First-principles data

Crystal  Case  Theory  Remark  Result
one H2O molecule on a suspended pristine bilayer of hexagonal SiO2  in its well within the opening  r2SCAN+rVV10  -  calculated band gap at Γ for a periodic sheet of 84 atoms 6.11 eV
one F atom on free-standing monolayer h-BN with a four-atom hole (one N and its three neighbours) whose 6 rim atoms are replaced by O  permeation TS  r2SCAN+rVV10  -  calculated band gap at Γ for a periodic sheet of 68 atoms 0.84 eV
one Ar atom on free-standing monolayer h-BN with a six-atom hole (one ring) whose 6 rim atoms each carry one H  at the physisorption minimum  HSE06-D3(BJ) on r2SCAN+rVV10 geometries  -  calculated band gap at Γ for a periodic sheet of 72 atoms 5.67 eV
one Cl2 molecule on free-standing monolayer h-BN with a ten-atom hole (two fused rings) whose 8 rim atoms each carry one H  the relaxed defect's two sides differ, and one is called the upper, dissociated  HSE06-D3(BJ) on r2SCAN+rVV10 geometries  bonds of the sheet break open; the molecule pulls one of the sheet's atoms from its place; HCl comes free of the sheet; one such state, which may not be the lowest  calculated band gap at Γ for a periodic sheet of 94 atoms 5.38 eV